First-principles data

Mn2Co in I41/amd, (001) surface, 5.2 Å film; HISS (remark: not the ground state); total magnetic moment per atom: 2.9 μB/atom
Cu₂NiSiO₅ in C2/m; r²SCAN+rVV10; total magnetic moment per atom: 0.4 μB/atom
Fe₂PtPdNi₂ in P4/mmm; r²SCAN+rVV10; total magnetic moment per atom: 1.4 μB/atom
FeRh₃Al₂ in P4/mmm; N12; total magnetic moment per atom: 0.7 μB/atom
(1 0 0) UCuBi₂ surface in P4/nmm, 4.5 Å film; r²SCAN+SOC (remark: not the ground state); total magnetic moment per atom: 0.7 μB/atom
layered perovskite K₂NiF₄; r²SCAN+rVV10 (remark: not the ground state); total magnetic moment per atom: 0.3 μB/atom
(1 0 0) Ir₈Co surface in I4/mmm, 4.0 Å film; HSE; total magnetic moment per atom: 0.3 μB/atom
(1 0 0) CoPt₂ surface in I4/mmm, 5.4 Å film; HSE; total magnetic moment per atom: 1.0 μB/atom
Cu2NiPd4 in C2/m; BEEF-vdW; total magnetic moment per atom: 0.2 μB/atom
Mn2Rh6B in Fm-3m; r²SCAN+rVV10; total magnetic moment per atom: 0.9 μB/atom
(0 1 0) DyWB₄ surface in Pbam, 5.8 Å film; GGA-PBEsol; total magnetic moment per atom: 0.8 μB/atom
(0 0 1) CrBr₂ surface in P4₂/mnm, 5.6 Å film; r²SCAN+rVV10; total magnetic moment per atom: 1.3 μB/atom
(1 0 0) VWMoGe₆ surface in Fmm2, 7.0 Å film; MS0; total magnetic moment per atom: 0.3 μB/atom
CrNiN2 in I-42d, (110) surface, 9.1 Å film; GGA-PBEsol; total magnetic moment per atom: 0.0 μB/atom
MgTbNi in Cmcm, (001) surface, 9.8 Å film; GGA-PBEsol; total magnetic moment per atom: 2.0 μB/atom
(1 1 0) Sc₃Co₂Pd surface in P4/mmm, 6.7 Å film; r²SCAN+rVV10; total magnetic moment per atom: 0.1 μB/atom
Ta4Cr, (100) film, about 7 Å thick ({210} on the underlying cubic axes), with V for the outermost Ta; HSE (remark: doubtful); total magnetic moment per atom: 0.8 μB/atom
(1 0 1) EuOBr surface in P4/nmm, 10.6 Å film; GGA-PBEsol; total magnetic moment per atom: 2.0 μB/atom
CrSeI in Pmmn, atomically thin sheet, 2 layers; r²SCAN; total magnetic moment per atom: 1.0 μB/atom
Co4NiCu in P3m1, (11-20) surface, 3.7 Å film; SOGGA; total magnetic moment per atom: 1.3 μB/atom
Ta₂RuCo₃Ni₂ in Cmmm; r²SCAN; total magnetic moment per atom: 0.3 μB/atom
(0 0 1) FeF₂ surface in Pbcn, 9.8 Å film; GGA-PBEsol (remark: not the ground state); total magnetic moment per atom: 1.3 μB/atom
(0 0 1) V₄AgS₈ surface in I4̄m2, 4.8 Å film; GGA-PBEsol; total magnetic moment per atom: 0.4 μB/atom
(1 0 0) rutile VO₂ surface, 9.1 Å film; LDA; total magnetic moment per atom: 0.3 μB/atom